{"formula": "ordered Hf₀.₂₅Ti₀.₇₅N", "sg": "Pmmm, #47", "case": "neutral nitrogen vacancy (site 2 of 3), 32-atom simulation cell", "xc": "PBE", "mean density of states in a window of roughly ±0.4 eV centred on E_F [states/eV per atom]": 0.396}
{"formula": "NbGe2", "sg": "P6222", "xc": "r²SCAN", "average volume per atom [Å^3/atom]": 16}